First-principles data

With DD-PBE0 on HSE06 geometries, we obtain for the Li_Ga–H_i complex in beta-gallium(III) oxide (charge +1, spin 1, on the Ga site with 4 O at a mean 1.84 Å, about Cs symmetry, nucleus: Ga with 4 O at 1.82 to 1.85 Å, 3.25 Å from the atom with the most spin) a ⁶⁹Ga quadrupole coupling constant of -18.6 MHz and a site spin magnetisation (Voronoi-cell integration) of -0.004 electrons.